Computed values

Crystal; Symmetry; Theory; Remark; B/G ratio; Longitudinal elastic wave velocity (vl) [km s⁻¹]; Transverse sound velocity [km s⁻¹]; Debye-averaged speed of sound [km s⁻¹]; Debye temperature [K]; Glass limit of κ_lat [W/(m K)]; experiment
Ho2Ni12P7; P-6; r2SCAN meta-GGA; metallic, and in good metals electrons carry most of the heat; 2.38; 6.00; 3.11; 3.48; 451; 1.3; -
SnRuSe; P21/c; r2SCAN meta-GGA; metallic, and in good metals electrons carry most of the heat; 2.78; 4.48; 2.21; 2.48; 271; 0.67; -
Sn(SO4)2; P21/c; r2SCAN meta-GGA; -; 1.79; 5.09; 2.88; 3.21; 404; 1.1; -
La2GaGe2; C2/m; r2SCAN meta-GGA; metallic, and in good metals electrons carry most of the heat; 1.54; 4.36; 2.57; 2.85; 289; 0.61; -
Hf2NbPd; P4/mmm; r2SCAN meta-GGA; metallic, and in good metals electrons carry most of the heat; 3.67; 4.05; 1.81; 2.05; 229; 0.60; -
NbMnCo; Imma; r2SCAN meta-GGA; metallic, and in good metals electrons carry most of the heat; 1.68; 6.11; 3.52; 3.91; 490; 1.3; -
LiRaAs; P63/mmc; r²SCAN+rVV10; -; 1.35; 3.53; 2.16; 2.38; 231; 0.46; -
LiZrIrSn; F-43m; r2SCAN meta-GGA; -; 1.90; 5.03; 2.79; 3.11; 361; 0.90; -
RuRh4; R-3m; r2SCAN meta-GGA; metallic, and in good metals electrons carry most of the heat; 1.69; 6.49; 3.74; 4.15; 517; 1.4; Rh0.8Ru0.2 (alloy, Fm-3m): Debye temperature = 454.7 K (calorimetric, from 1.4 to 4.2 K data, low-temperature specific heat)
La5SiTe4; I4/m; r²SCAN+rVV10; metallic, and in good metals electrons carry most of the heat; 1.92; 4.03; 2.23; 2.49; 231; 0.46; -
Nb5As3; Pnma; r2SCAN meta-GGA; metallic, and in good metals electrons carry most of the heat; 2.06; 6.06; 3.29; 3.67; 424; 1.1; -
Ba2Zn3F10; C2/m; r2SCAN meta-GGA; -; 2.53; 4.66; 2.37; 2.66; 332; 0.92; -